[r2SCAN] tin oxide (SnO), free-standing 2D crystal, in-plane strain: +4%, biaxial: theoretical band gap = 3.0 eV
[r2SCAN] TiTaSiGe (#25): ΔH_f = -0.3 eV per atom
[r2SCAN] PbV3O4F6 (Fm-3m): maximum local spin moment = 1.130 μ_B
[PBEsol] PtHgSi (F-43m): lowest ω_opt(Γ) (< 0 if imaginary) = 148.2 1/cm
[PET-OMat-S (machine-learned potential)] Ru-Ni-Al compound RuNiAl₄ (#166), (10-10) in-plane biaxial strain of +2%: strain energy per atom = 6.246 meV atom⁻¹, mean in-plane normal stress in the tension-positive convention = 3.037 GPa
[r2SCAN] InTlAlAs3 (Cm): average volume per atom = 27 A^3/atom
[PBE] gallium scandium nitride (GaSc₃N₄) (#215): VRH shear modulus G = 46.61 GPa, aggregate Young's modulus Y (VRH) = 126.1 GPa, elastic stiffness coefficient c11 = 176.8 GPa, elastic stiffness coefficient c12 = 124.9 GPa, elastic stiffness coefficient c44 = 68.94 GPa
[PET-OMat-S (machine-learned potential)] GeBiSbTe₄ (#119) (remark: without LO-TO splitting): ω_max(Γ) = 108 1/cm
[optB86b-vdW] NaK₃Te₂O₆ (#147), (0001) in-plane biaxial strain of -2.4%: m_e* = 1.17 m₀
[PBE] copper cadmium zinc oxide (CuCd₃Zn₂O₆) (#156): average volume per atom = 15 A^3/atom
[PBEsol] Mo3TaS8 (P-6m2) (remark: doubtful): density of states N(E) averaged over approximately E_F ± 0.4 eV = 0.173 states/eV per atom
[PBE] Nb-V-Rh compound Nb₂VRh₉ (#194): average volume per atom = 14 A^3/atom
[PBE] HfGe2SiO8 (C222): m_e* = 0.44 m₀
[PBEsol] barium lead titanium oxide (BaPbTi₂O₆) (#6), (001) in-plane biaxial strain of -1.5%: longest Pb bond length in the first coordination shell = 2.629 Å, strain perpendicular to the (001) plane = 1.039 %
[GW (G₀W₀@PBE)] cubic SnCs₂Br₆: theoretical band gap = 3.2 eV
[r2SCAN] KTiHf2O6 (Fm-3m): magnetic moment = 0.1 Bohr magnetons per atom